Within LDA, bromine at the selenium position (Br_Se) (site 1 of 3) in La8As3Se5 (space group R-3m) (site fraction 1/10) (remark: doubtful: it includes the strain energy of another functional's geometry) is found to have a ΔE_sub of 0.70 eV.
Mo substituting for Al in chalcopyrite CuAlS2 (space group I-42d) (1 in 8) was studied in GGA-PBEsol, where its total spin magnetic moment of the cell equals 1 μB and its largest local magnetic moment (spin contribution) equals 0.592 μB.